Calculated properties

uncharged 180° domain wall in an NbOI2-type monolayer of NbOClI (Cl above, I below), started within a pair of chains, two walls per 2 cells by DFT-PBEsol (remark: not checked against measurements; the wall may be at a saddle, and functionals differ widely) -> DW energy E$_{DW}$ (negative if the striped state is preferred) 0.06 meV/Å, maximum polar displacement between domain walls normalized to the single-domain value 0.97
an uncharged 180° domain wall in an SnS-type monolayer of SnGeTe2 (Ge and Te above, Sn and Te below), started on a row with a lower metal, two walls per 10 cells by r2SCAN+rVV10 (remark: not checked against measurements; the wall may be at a saddle, and functionals differ widely) -> DW energy E$_{DW}$ (negative if the striped state is preferred) 63.45 meV/Å, w$_{DW}$ from the steepest inter-row gradient 5.7 angstrom, maximum polar displacement between domain walls normalized to the single-domain value 0.99